Calculations on Cu2HgGeTeSe3 (Cm) with r2SCAN+rVV10 yield a ΔEf of -0.24 eV/atom.
With r2SCAN, we obtain for a (111)-oriented surface of ReOs (Pmma) a surface energy of 3.71 J m-2.